According to MS2, the (110) surface of LiZn intermetallic (Pm-3m, No. 221) (film thickness 10.7 Å) has a near-Fermi-level density of states (DOS, window half-width ≈ 0.2 eV) of 0.369 states/eV per atom.
According to hybrid DFT (HSE06), Li4MnFe3As4O16 (Pm) (remark: not the ground state) has a max. atomic spin moment m_s of 4.609 μB.
According to DFT (r2SCAN), the (11-20) surface of SiGe (P-6m2) (7.8 Å film, hydrogen-capped) has a nucleus-to-nucleus film thickness excluding hydrogen atoms of 5.825 Å and a minimum interatomic distance excluding H atoms of 2.354 Å.
According to DFT (PBEsol), the (100) surface of α-CdSO4 (Pmn21) (13.2 Å film) has an E_vac − E_VBM of 7.6 eV.
At the DFT (PBEsol) level, a slab cut parallel to the (100) plane of VO2 (vanadium oxide) (roughly 11 angstroms thick) shows a work function φ of 5.8 eV.
At the DFT (PBE) level, the (001) surface of rock-salt MgSe (Fm-3m) (13.6 Å film) (remark: doubtful: it includes the strain energy of another functional's geometry) shows a γ_surf of 0.3 J/m^2.
At the optB88-vdW level, the (010) surface of CN2Nb3 (Immm, No. 71) (film thickness 8.8 Å) shows a work function φ of 3.6 eV.
At the r2SCAN+rVV10 level, IrGe (Pnma) shows a near-Fermi-level density of states (DOS, window half-width ≈ 0.2 eV) of 0.522 states/eV per atom.